## Ba4 In2 S5 Te2 [P4/mbm]
r2SCAN+rVV10 results
cell volume per atom: 30 Å³/atom

## Ir3 Th1 [R-3m]
r²SCAN results
cell volume per atom: 18 Å³/atom

## ordered CuIn0.5Al0.5Se0.5S1.5 [P1], Ni_Al
the study of a defect (r2SCAN, against HSE06's band edges) results
energy of formation of the defect with the Fermi energy at the gap centre, in the growth limit that favours it: 0.05 eV
ΔHf of the defect at EF = E_VBM + Eg/2 on its energetically preferred site, in its most favorable growth limit: 0.05 eV

## Hg5Te4Se [P3m1]
r2SCAN+rVV10 results
cell volume per atom: 34 Å³/atom

## ordered Sc3.5In1.5N [Cmmm], Vac_N[0], N-rich
r²SCAN results
formation energy: 5.1 eV

## SnO2 (tin dioxide) [P-3m1]
the study of doping limits (r2SCAN+rVV10, against HSE06's band edges) results
n-type Fermi-level pinning position below the conduction band edge: -1.52 eV
p-type pinning level E_pin − E_VBM: 1.68 eV

## Mo15 O48 Se1 Y16 [P-1]
r2SCAN+U results
cell volume per atom: 12 Å³/atom

## Mg4 O16 Os1 Ti5 (10-2) surface [P1]
r²SCAN results
remark: may be polar
surface formation energy: 1.2 J/m^2

## SrGa2Se4 [Cccm]
r²SCAN results
cell volume per atom: 27 Å³/atom

## MgZn2-type PrOs2 (0001) surface
the study of adsorption in BEEF-vdW (on RPBE's structures) results
standard deviation of the oxygen adsorption energy over the BEEF-vdW ensemble: 0.28 eV
standard deviation of the nitrogen adsorption energy over the BEEF-vdW ensemble: 0.22 eV
BEEF-vdW ensemble standard deviation of E_ads(N) − E_ads(O): 0.11 eV

## Zr2AlN [P63/mmc]
r²SCAN results
cell volume per atom: 16 Å³/atom

## YVO4 (yttrium orthovanadate) [I41/amd]
HSE06 results
HSE06 conduction-band complexity factor: 1
HSE06 electron effective mass along the lightest direction: 0.92 m0
HSE06 electron effective mass along the heaviest direction: 1.29 m0
HSE06 minimum direct CB1–CB2 splitting near the CBM: 0.76 eV
assured Fermi surface complexity factor for electrons from HSE06: 1
assured m*_DOS,e (HSE06): 1.11 m0

## C2 Ti1 V2 [Immm], single sulfur impurity atom
r²SCAN results
E_sol(S_C): -0.23 eV
E_sol(S_C) at the solubility limit: 2.66 eV
relaxation volume of S on the C site: 9.2 Å³

## Co1 Ir4 (130) surface [I4/m]
r²SCAN results
vacuum work function: 4.9 eV

## C1 Hf16 O32 [P1], no spin
r²SCAN results
E_f: -3.6 eV atom⁻¹

## B3 O6 Sc1 [C2]
r²SCAN results
net magnetic moment μ: 0.0 Bohr magnetons per atom

## Al2 Ir1 Os1 (331) surface [Fm-3m]
r²SCAN results
vacuum work function: 5.0 eV

## zircon-type LuPO4 [I41/amd]
HSE06 results
calculated minimum direct band gap: 8.10 eV
observed: band gap = 8.27 eV (approximate value)

## Na2 S4 Sn1 Zn1 [I-4]
PBE0 results
E_f: -1.0 eV atom⁻¹

## Mg2Rh [I4/mmm]
r2SCAN+rVV10 results
calculated Eg: 0.0 eV

## Rh3 Ti4 [R-3]
r2SCAN, from the Fermi surface results
average unscreened plasma frequency: 2.88 eV

## Au3 Ba8 O16 Pd1 Sr2 [P-4m2]
r²SCAN results
E_f: -2.1 eV atom⁻¹

## chalcopyrite zinc germanium phosphide (101) surface [I-42d]
r²SCAN results
surface formation energy: 0.9 J/m^2

## ordered Hf0.125Ti0.875O2 (011) surface [P1]
r²SCAN results
surface formation energy: 1.1 J/m^2

## Bi3 Cd5 O12 [P-62m]
r²SCAN results
net magnetic moment μ: 0.0 Bohr magnetons per atom

## Mg2Ag5Al [P4/mmm]
r²SCAN results
cell volume per atom: 17 Å³/atom

## Be1 F1 O4 P1 Ra1 [Cc]
HSE06 results
calculated Eg: 7.7 eV

## NaSrBO3 (sodium strontium orthoborate) [P21/c], (010) facet
r²SCAN results
surface formation energy: 0.7 J/m^2

## Cr1 O8 V1 W2 [Cmmm]
r2SCAN+U results
ρ: 7.67 g cm⁻³
energy relative to the most stable decomposition products: -1 meV atom⁻¹

## C2 Ga1 Nb4 [P63/mmc]
PBEsol results
net magnetic moment μ: 0.0 Bohr magnetons per atom

## 1T-titanium ditelluride (10-1-1) surface
r²SCAN results
surface formation energy: 0.4 J/m^2

## 2-MnP4 [P-1]
the study of doping limits (r2SCAN+rVV10, against HSE06's band edges) results
n-type Fermi-level pinning position below the conduction band edge: -0.43 eV
p-type pinning level E_pin − E_VBM: -0.90 eV